{"compound": "KAgRuF6", "space_group": "P312", "system": "neutral F_i, 27-atom cell", "method": "r2SCAN", "net spin moment of the cell [μB]": 7, "largest spin moment on one atom [μB]": 1.508}
{"compound": "CaMnGe2O7", "space_group": "C2", "system": "neutral v_O (site 2 of 4), 33-atom cell", "method": "r2SCAN+rVV10", "net spin moment of the cell [μB]": 11, "largest spin moment on one atom [μB]": 3.309}